DFT results

transition-state theory on rev-vdW-DF2//r2SCAN+rVV10 gives RuO4 adsorbed on a full inhibitor layer of HCOOH (bound by HCOOH → CHO2* + ½ H2; 6.7 per nm²), less one molecule per cell, on bare Cu(111) surface (1.48 nm² cell, gas at 10 Pa) (remark: not checked against measurements; with estimated vibrations) a log10 of the equilibrium fractional coverage by the intact molecule, ignoring reactions (250 °C) of 0.0.
HSE06 gives a vacancy of O next to interstitial H in InGaZnO4 [P2/m] (with its cations ordered, on the O site with 1 Ga + 3 In neighbours at a mean 2.15 Å, net spin 0 μB at charge +3 and 1 μB at charge +2, in a metastable form at charge +2) (remark: one charge is never the lowest (negative U); the pair isn't bound at some charges; an unsure charge correction; such barriers missed their lab check, and real ones can be far lower) a classical capture barrier from the configuration-coordinate curves (hole capture at charge +2) of 0.76 eV.
r2SCAN predicts that a Ga atom (bonded to 4 O; 3.95 Å from the defect) at an O vacancy (charge 0; the missing O was bonded to 3 Ga; nearest metals Ga at 1.3 Å, Ga at 1.7 Å, Ga at 2.4 Å, Ga at 3.3 Å and Ga at 3.7 Å) in Ga2O3 (amorphous) (remark: not checked against measurements; a learned potential made the glass; with the core hole its sign may differ) has an initial-state Ga 1s binding-energy shift (relative to its element's mean in the defect-free film) of 0.20 eV and an initial-state Ga 1s binding-energy shift (relative to the same atom without the defect) of 0.25 eV.
optB88-vdW//rev-vdW-DF2 gives SiHCl2_ads → SiHCl_ads + Cl_ads on silicon-terminated TaSi2(10-12) (remark: the same calculation in rev-vdW-DF2 missed its lab check) an activation barrier from the adsorbed reactant of 0.33 eV.
r2SCAN+rVV10 gives a freestanding (101)-oriented rutile SnO2 (P42/mnm) film 6 cation layers thick (with 1 × (O added as a peroxide) on each face per 27 Å² cell) (remark: not checked against measurements) a change from the bulk in the spacing between cation layers 1 and 2 (counted from the surface, mean of both faces) of -0.9 %, a change from the bulk in the spacing between cation layers 2 and 3 (counted from the surface, mean of both faces) of 0.3 % and a change from the bulk in the spacing between cation layers 3 and 4 (counted from the surface, mean of both faces) of -0.1 %.
HSE06 on r2SCAN geometries gives a Ga atom (bonded to 4 O at 1.80 to 1.86 Å) in In-Ga-Zn oxide (amorphous, 4:2:3 metal atomic ratio) (defect-free, quenched sample 6) (remark: such values missed their lab check; a learned potential made the glass) a quadrupole coupling C_Q of ⁷¹Ga of 15.8 MHz.
RPBE//rev-vdW-DF2 gives the bond-breaking step HCOOH* → HCOO* + H* on bromine-precovered molybdenum (110), 5.3 Br nm⁻² (1.12 nm² cell) (remark: not checked against measurements; the layer rearranges into a higher form than its reference, and a lower one may exist) a reaction energy (each species adsorbed separately) of -1.21 eV.
HSE06 on r2SCAN+rVV10 geometries predicts that an unsupported w-ZnO(0001) film (P6_3mc, 5 cation layers) (bare, faces named by its polarization as cut) (remark: not checked against measurements; the film left that phase as it relaxed, and what it became depends on the search) has an excess energy per surface area (mean of both faces, relative to the crystal) of 1.412 J/m², an energy relative to the bulk wurtzite (P63mc) phase of 318.6 meV per cation and a vacuum level at the polarization's positive face minus that at its negative face of -0.02 eV.
r2SCAN+rVV10 gives one He atom in amorphous SiN:H containing 20 at.% hydrogen (modeled as Si44N62H26) (remark: not checked against measurements; the glass is a bond-switching model) a solution energy at the lowest site (from the free gas, negative if bound, median over 5 cells) of 0.02 eV and a solution energy at the lowest site with zero-point energy (from the free gas, negative if bound, median over 5 cells) of 0.05 eV.
PW6B95-D3(BJ)//ωB97X-D3(BJ) predicts that the gas-phase ligand exchange MoH2Cp2 + AlH3 → MoH3Cp + AlH2Cp (remark: not checked against measurements) has a transition-state enthalpy at 298 K (relative to the separated reactants, singlet path, step 2 of 2) of 13.0 kJ/mol.
PBEsol predicts that SrTiO3 (perovskite, 4 f.u. cell, 1 Hf in place of Ti) ((110) film at 0% biaxial strain, space group P1, pseudocubic axes a ≤ b) (remark: not checked against measurements; for one orientation of the dopants; the cell is polar, so this may be a frozen ferroelectric's response; omits the quantum motion that keeps real SrTiO3 non-polar; includes local shifts around the defects) has an ionic polarization from formal charges of 14.0 μC/cm².
PBEsol on rescaled r2SCAN geometries (VASP) predicts that P substituting for As at an extrinsic stacking fault (ESF) on (111) in GaAs [F-43m, No. 216] (charge 0, relative to its site in the bulk) (remark: not checked against measurements) has a site energy (1.2 Å from the fault's middle towards the cation face, in cubic stacking) of -0.001 eV and a site energy (2.0 Å from the fault's middle towards the anion face, in hexagonal stacking) of 0.006 eV.